Calculated properties

HSE06 predicts that the zinc tungsten oxide Zn$_{3}$WO$_{6}$ [#148] (remark: without LO-TO splitting) has a highest-frequency Γ mode without LO–TO splitting of 875 cm-1.
r2SCAN gives Th$_{2}$SiN$_{4}$ [#70] (remark: without LO-TO splitting) a highest-frequency Γ mode without LO–TO splitting of 782 cm-1.
r²SCAN+rVV10 gives the calcium beryllium carbide CaBeC [#62] (remark: without LO-TO splitting) a highest-frequency Γ mode without LO–TO splitting of 862 cm-1.
r²SCAN+rVV10 gives the sodium silver arsenide Na$_{2}$AgAs [#63] (remark: without LO-TO splitting) a highest-frequency Γ mode without LO–TO splitting of 247 cm-1.
r²SCAN+rVV10 predicts that orthorhombic CsSrCl$_{3}$ [#62] (remark: without LO-TO splitting) has a highest-frequency Γ mode without LO–TO splitting of 250 cm-1.
r2SCAN predicts that CdCN2 [R-3m] (remark: without LO-TO splitting) has a highest-frequency Γ mode without LO–TO splitting of 2040 cm-1.
r2SCAN predicts that the lead indium chloride PbInCl$_{3}$ [#161] (remark: without LO-TO splitting) has a highest-frequency Γ mode without LO–TO splitting of 240 cm-1.
r²SCAN+D4 gives Pt$_{3}$P$_{2}$S$_{8}$ [#164] (remark: without LO-TO splitting) a highest-frequency Γ mode without LO–TO splitting of 737 cm-1.
r2SCAN predicts that the lead oxide PbO [#72] (remark: without LO-TO splitting) has a highest-frequency Γ mode without LO–TO splitting of 462 cm-1.
r²SCAN+D4 predicts that ThNBr [P4/nmm] (remark: without LO-TO splitting) has a highest-frequency Γ mode without LO–TO splitting of 570 cm-1.
r2SCAN gives Na$_{2}$Zr(O$_{2}$)$_{3}$ [#189] (remark: without LO-TO splitting) a highest-frequency Γ mode without LO–TO splitting of 875 cm-1.
r²SCAN+D4 predicts that 3R-Lu$_{2}$CCl$_{2}$ (remark: without LO-TO splitting) has a highest-frequency Γ mode without LO–TO splitting of 561 cm-1.
r2SCAN gives the cesium barium lanthanum fluoride CsBaLaF$_{6}$ [#107] (remark: without LO-TO splitting) a highest-frequency Γ mode without LO–TO splitting of 369 cm-1.
r²SCAN+rVV10 predicts that ScOCl [#59] (remark: without LO-TO splitting) has a highest-frequency Γ mode without LO–TO splitting of 593 cm-1.
r²SCAN+rVV10 predicts that the strontium cadmium antimonide SrCd$_{2}$Sb$_{2}$ [#164] (remark: without LO-TO splitting) has a highest-frequency Γ mode without LO–TO splitting of 140 cm-1.
r²SCAN+rVV10 predicts that BiInTe3 [R-3m] (remark: without LO-TO splitting) has a highest-frequency Γ mode without LO–TO splitting of 158 cm-1.